Mg₆TiO₈ (magnesium titanium oxide) (Fm-3m, No. 225) was studied in SevenNet-0 (machine-learned potential) (remark: without LO-TO splitting), where its highest-frequency Γ mode without LO–TO splitting equals 612 cm-1.

Nb₄Si₃GeS₄ (I-42m, No. 121) was studied in rVV10 (remark: without LO-TO splitting), where its highest-frequency Γ mode without LO–TO splitting equals 440 cm-1.

Within rVV10, GaB₂N₂As (P3m1, No. 156) (lattice parameters set to GaB₂N₂P values) (remark: without LO-TO splitting) is found to have a highest-frequency Γ mode without LO–TO splitting of 959 cm-1.

barium orthovanadate (R-3m, No. 166) (biaxial ε∥ = -0.5%, (0001) plane) was studied in DFT (PBEsol) (remark: without LO-TO splitting), where its highest-frequency Γ mode without LO–TO splitting equals 860 cm-1.

Within DFT (PBEsol), NaLiTeO4 (I-4) (+0.8% uniaxial strain along [110]) (remark: without LO-TO splitting) is found to have a highest-frequency Γ mode without LO–TO splitting of 769 cm-1.

Cd₃Mg₂SSe₄ (R3m, No. 160) (biaxial ε∥ = +1.5%, (0001) plane) was studied in DFT (r2SCAN) (remark: without LO-TO splitting), where its highest-frequency Γ mode without LO–TO splitting equals 324 cm-1.

intermetallic HfPt₂Ga (P6₃/mmc, No. 194) was studied in DFT (r2SCAN) (remark: without LO-TO splitting), where its highest-frequency Γ mode without LO–TO splitting equals 223 cm-1.

Within DFT (PBEsol), MgCuO₂ (magnesium copper oxide) (Cmme, No. 67) (uniaxial [010] strain of -3%) (remark: without LO-TO splitting) is found to have a highest-frequency Γ mode without LO–TO splitting of 604 cm-1.

KRbNaBiF6 (F-43m) (on the lattice of KRbNaInF6) was studied in DFT (r2SCAN) (remark: without LO-TO splitting), where its highest-frequency Γ mode without LO–TO splitting equals 560 cm-1.

CaSnP2 (I-42d) was studied in DFT (r2SCAN) (remark: without LO-TO splitting), where its highest-frequency Γ mode without LO–TO splitting equals 355 cm-1.

Within DFT (r2SCAN), ordered Ge₀.₅Si₀.₅O₂ (Cc, No. 9) (remark: without LO-TO splitting) is found to have a highest-frequency Γ mode without LO–TO splitting of 1162 cm-1.

C2H3AgClN (P21/m) (at 6 GPa) was studied in r2SCAN+D3(BJ) (remark: without LO-TO splitting), where its highest-frequency Γ mode without LO–TO splitting equals 3148 cm-1.

Within DFT (r2SCAN), MoRu₃Si₂ (molybdenum ruthenium silicide) (P4/mmm, No. 123) (remark: without LO-TO splitting) is found to have a highest-frequency Γ mode without LO–TO splitting of 436 cm-1.

Within PET-MAD-S 1.6 (machine-learned potential), RaSr₂Se₃ (radium strontium selenide) (P-3m1, No. 164) (remark: without LO-TO splitting) is found to have a highest-frequency Γ mode without LO–TO splitting of 190 cm-1.

Ga3Al2N3Sb2 (R3m) was studied in DFT (r2SCAN) (remark: without LO-TO splitting), where its highest-frequency Γ mode without LO–TO splitting equals 758 cm-1.

Within hybrid DFT (HSE06), InScOSe₂ (P4/nmm, No. 129) (remark: without LO-TO splitting) is found to have a highest-frequency Γ mode without LO–TO splitting of 574 cm-1.

Within DFT (PBEsol), intermetallic CaYZn₂Ga₄ (Amm2, No. 38) (remark: without LO-TO splitting) is found to have a highest-frequency Γ mode without LO–TO splitting of 227 cm-1.

Within DFT (r2SCAN), BeIn2SnAs2P2 (C2) (remark: without LO-TO splitting) is found to have a highest-frequency Γ mode without LO–TO splitting of 519 cm-1.

Within DFT (PBEsol), intermetallic Mg₂La₂Pd (I4/mmm, No. 139) (remark: without LO-TO splitting) is found to have a highest-frequency Γ mode without LO–TO splitting of 212 cm-1.

Na₄AuBr₃ (sodium gold bromide) (Cmmm, No. 65) was studied in hybrid DFT (HSE06) (remark: without LO-TO splitting), where its highest-frequency Γ mode without LO–TO splitting equals 197 cm-1.

Within r2SCAN+D3(BJ)-ATM, AgGaI4 (I-4) (at 3 GPa) (remark: without LO-TO splitting) is found to have a highest-frequency Γ mode without LO–TO splitting of 228 cm-1.

Within DFT (r2SCAN), SnHgCuNaSe₄ (I-4, No. 82) (remark: without LO-TO splitting) is found to have a highest-frequency Γ mode without LO–TO splitting of 231 cm-1.

CSi3 (P-6m2) (+2.25% biaxial strain in the (0001) plane) was studied in MEAM (force field) (remark: without LO-TO splitting), where its highest-frequency Γ mode without LO–TO splitting equals 829 cm-1.

CdSbP (C2, No. 5) was studied in PET-MAD-S 1.6 (machine-learned potential) (remark: without LO-TO splitting), where its highest-frequency Γ mode without LO–TO splitting equals 412 cm-1.